Computed values

According to r2SCAN+rVV10, Fr2PdTe2 (space group Immm) has an energy separation ΔE to the next valence band of 0.05 eV.
At the r2SCAN+rVV10 level, Cs3RbTl2Br6 (space group C2/m) shows an energy separation ΔE to the next valence band of 0.01 eV.
According to r2SCAN+rVV10, ZrHSeI (space group R3m) has an energy separation ΔE to the next valence band of 0.75 eV.
According to r2SCAN+rVV10, C4H6S3 (space group P21/c) has an energy separation ΔE to the next valence band of 0.00 eV.
According to r2SCAN+rVV10, Cs2TiIBr5 (space group I4mm) has an energy separation ΔE to the next valence band of 0.00 eV.
At the r²SCAN level, GaAl2As3 (space group Cc) shows an energy separation ΔE to the next valence band of 0.00 eV.
According to r²SCAN, TaSb3O8 (space group Pc) has an energy separation ΔE to the next valence band of 0.00 eV.
According to r2SCAN+rVV10, ZnF2·4H2O (space group Pca21) has an energy separation ΔE to the next valence band of 0.00 eV.
At the r2SCAN+rVV10 level, BaDyCuTe3 (space group Cmcm) shows an energy separation ΔE to the next valence band of 0.01 eV.
According to r²SCAN, Zr2ON2 (space group P1) has an energy separation ΔE to the next valence band of 0.00 eV.
According to r2SCAN+rVV10, K2Cu2ThTe4 (space group C2/m) has an energy separation ΔE to the next valence band of 0.25 eV.
According to r²SCAN, Rb2Sn2O3 (space group R-3m) has an energy separation ΔE to the next valence band of 2.18 eV.